Task: estimate the optB86b-vdW result for rhombohedral Ge$_{7}$Si$_{3}$ [R3m].
Answer: hole effective mass (harmonic mean over directions) 0.093 m_e

Task: estimate the r²SCAN result for monoclinic Hf$_{2}$AlSiGe [Cm].
Answer: mean atomic volume 17.1 A^3/atom